β-Si3N4 (P63/m), started as P63 by PBE+D3 (remark: doubtful: it includes the strain energy of another functional's geometry) → energy relative to the P31c structure -3.68 meV/atom